DFT results

Ge(001)-(2×1) with no spectator adsorbates around the reaction site, reaction SiH2Cl* → SiH2* + Cl* (decomposition of an adsorbed fragment; the group's Cl moves to a surface Ge atom that is three or more bonds from its site, and its Si atom bonds to a surface Ge atom that is two bonds from its site) at the two atoms of one dimer (Ge-SiH2Cl and Ge-Cl), 2.56 nm² cell; transition-state theory on HSE06-D3(BJ)//r²SCAN+rVV10 (remark: r2SCAN+rVV10 missed its lab check on barriers; a higher saddle may lie on the way; a state with two lone dangling bonds may have a lower, spin-polarized form; other bonds change too; the reference surface relaxed to a lower form); log10 of the rate coefficient for crossing the barrier, in s⁻¹, at 300 °C: -1.4; log10 of the rate coefficient for crossing the barrier, in s⁻¹, at 400 °C: 0.6; log10 of the rate coefficient for crossing the barrier, in s⁻¹, at 500 °C: 2.1
otherwise clean silicon (001)-(2×1) surface whose top atomic layer is germanium, reaction SiHCl2* → SiCl2* + H* (decomposition of an adsorbed fragment; the group's H moves to a surface Ge atom that is two bonds from its site) at the two atoms of one dimer (Ge-SiHCl2 and Ge-H), 2.36 nm² cell; transition-state theory on RPBE//r²SCAN+rVV10 (remark: r2SCAN+rVV10 missed its lab check on barriers; a bare dimer is flat rather than buckled in some state; a lower path may exist; a spin crossing wasn't calculated; its electronic state is in doubt; the reference surface relaxed to a lower form); log10 of the rate coefficient for crossing the barrier, in s⁻¹, at 400 °C: 3.8; log10 of the rate coefficient for crossing the barrier, in s⁻¹, at 600 °C: 6.0; log10 of the rate coefficient for crossing the barrier, in s⁻¹, at 800 °C: 7.4; log10 of the rate coefficient for crossing the barrier, in s⁻¹, at 1000 °C: 8.3